Computed values

BiScN2 (C2/m); revPBE; volume 14.6 Å³ per atom